Simulation summary

When interstitial C near the a-HfO2/a-In3GaZn2O8 interface (0.9 Å into the amorphous In3GaZn2O8 from interface 2, bonded to 3 O at charge +4, bonded to 1 In + 2 O at charge +2) is calculated with TASK (remark: one site in one model; one charge is only metastable; includes a wider rearrangement of the stack; not converged with the cell's size; its depth differs with its charge; the same calculation in HSE06 missed its lab check), the Et − Ev (+4/+3), a-In3GaZn2O8 is 3.75 eV.
We ran r2SCAN on interstitial O near the interface of amorphous Al2O3 on amorphous In3GaZn2O8 (1.3 Å into the amorphous Al2O3 from interface 1, bonded to 2 O at charge +2, bonded to 3 Al at charge -2) (remark: one site in one model; the glass itself may hold the carrier; includes a wider rearrangement of the stack; the defect moves or rebonds away from this site; not converged with the cell's size; its depth differs with its charge; the same calculation in HSE06 missed its lab check) and found that its Et − Ev (0/-2), a-In3GaZn2O8 is 0.75 eV.